DFT (r2SCAN) predicts that the (100) surface of Bi2OSe2 (P4/nmm) (8.1 Å film) has a calculated smallest valence-to-conduction band gap at the same k-point of 1.163 eV.